{"compound": "Ti", "space_group": "Fm-3m", "system": "(111) surface, 19.0 Å film", "method": "GGA-PBE", "avg. NN distance r_NN [Å]": 2.839, "slab thickness between the outermost nuclei [Å]": 16.36, "shortest interatomic contact [Å]": 2.776}
{"compound": "monoclinic FeCrSi2(001)", "space_group": "P2_1", "system": "13.5-Å-thick slab", "method": "GGA-PBEsol", "avg. NN distance r_NN [Å]": 2.280, "slab thickness between the outermost nuclei [Å]": 12.65, "shortest interatomic contact [Å]": 2.200}
{"compound": "LaNiSi", "space_group": "I41md", "system": "(100) surface, 6.3 Å film", "method": "GGA-PBE", "avg. NN distance r_NN [Å]": 2.538, "slab thickness between the outermost nuclei [Å]": 4.465, "shortest interatomic contact [Å]": 2.286}
{"compound": "orthorhombic GeSc2Se2Te2(100)", "space_group": "Imm2", "system": "14.0-Å-thick slab", "method": "GGA-PBEsol", "avg. NN distance r_NN [Å]": 2.657, "slab thickness between the outermost nuclei [Å]": 12.39, "shortest interatomic contact [Å]": 2.545}
{"compound": "tetragonal AgCuIn4(100)", "space_group": "I422", "system": "13.7-Å-thick slab", "method": "GGA-PBE", "avg. NN distance r_NN [Å]": 2.809, "slab thickness between the outermost nuclei [Å]": 12.51, "shortest interatomic contact [Å]": 2.744}
{"compound": "orthorhombic IrNiSi2(110)", "space_group": "Pmm2", "system": "4.5-Å-thick slab", "method": "GGA-PBEsol", "avg. NN distance r_NN [Å]": 2.330, "slab thickness between the outermost nuclei [Å]": 2.493, "shortest interatomic contact [Å]": 2.295}
{"compound": "tetragonal Cs2BrI(110)", "space_group": "P4/mmm", "system": "6.2-Å-thick slab", "method": "r²SCAN", "avg. NN distance r_NN [Å]": 3.707, "slab thickness between the outermost nuclei [Å]": 3.371, "shortest interatomic contact [Å]": 3.631}
{"compound": "gadolinium nitride", "system": "slab model of the (001) surface, ≈10 Å thick, Gd → Ti substitution at the outermost Gd sites", "method": "GGA-PBE", "avg. NN distance r_NN [Å]": 2.062, "vertical height h between the lowest and highest atoms [Å]": 6.939, "nearest-neighbour distance from a substitution site to the rest of the slab [Å]": 1.895}
{"compound": "rhombohedral HfSiC2(11-20)", "space_group": "R3m", "system": "9.8-Å-thick slab", "method": "r²SCAN", "avg. NN distance r_NN [Å]": 1.927, "slab thickness between the outermost nuclei [Å]": 8.585, "shortest interatomic contact [Å]": 1.807}
{"compound": "Zr2S2SeTe", "space_group": "Pm", "system": "sheet, 1 layer", "method": "PBE+D3(BJ)", "avg. NN distance r_NN [Å]": 2.631, "vertical height h between the lowest and highest atoms [Å]": 3.323, "cell parameter a [Å]": 3.729, "unit-cell edge length b [Å]": 6.478}
{"compound": "Ga2AlBAs4", "space_group": "P3m1", "system": "(11-20) surface, 3.8 Å film", "method": "GGA-PBEsol", "avg. NN distance r_NN [Å]": 2.240, "slab thickness between the outermost nuclei [Å]": 2.615, "shortest interatomic contact [Å]": 1.981}
{"compound": "CrGeTe2", "space_group": "P-3m1", "system": "(10-10) surface, 3.6 Å film", "method": "GGA-PBE", "avg. NN distance r_NN [Å]": 2.829, "slab thickness between the outermost nuclei [Å]": 2.081, "shortest interatomic contact [Å]": 2.773}